DFT results

compound  symmetry  case  theory  remark  result
CaSnCl<sub>6</sub>  R-3  -  HSE06  -  formation enthalpy -1.53 eV atom⁻¹
Lu<sub>2</sub>Cu<sub>2</sub>SrPbS<sub>6</sub>  Amm2  -1.5% uniaxial strain along [100]  r2SCAN  -  ΔE vs. the undeformed cell 1.648 meV/atom; uniaxial normal stress (compression negative) -1.699 GPa
SnBi4S7  Cm  -4.5% uniaxial strain along [100]  TASK  -  computed energy band gap 0.99 eV
Cd<sub>5</sub>Zn<sub>2</sub>STe<sub>6</sub>  Cm  -  r2SCAN  -  formation enthalpy -0.59 eV atom⁻¹
Nb<sub>3</sub>Ag  Pm-3n  -  r2SCAN  -  average volume per atom 17.8 Å^3/atom
K<sub>2</sub>HfHF<sub>5</sub>  Amm2  at 4 GPa  r2SCAN  -  median optical transition energy 12.64 eV
C18H10F2N2  P21/c  -  LDA  doubtful: it includes the strain energy of another functional's geometry  formation enthalpy -0.18 eV atom⁻¹
Sc<sub>2</sub>NiB<sub>4</sub>  Ibam  on the lattice of Sc2NiC4  BEEF-vdW  -  electronic DOS in a window of about ±0.4 eV centered on the Fermi energy 0.455 states/eV per atom